Simulation summary

amorphous InGaZnO4 quenched at 270 K/ps, O atom (bonded to 1 Ga and 2 Zn; 3.60 Å from the defect) at an O vacancy (charge +2; the missing O was bonded to 1 In, 1 Ga and 2 Zn; nearest metals Ga at 2.2 Å, In at 2.4 Å, Zn at 2.7 Å, Zn at 2.9 Å and Ga at 3.3 Å) by LAK on r2SCAN geometries (remark: such values missed their lab check; a learned potential made the glass) → C_Q (e²qQ/h) of ¹⁷O 4.73 MHz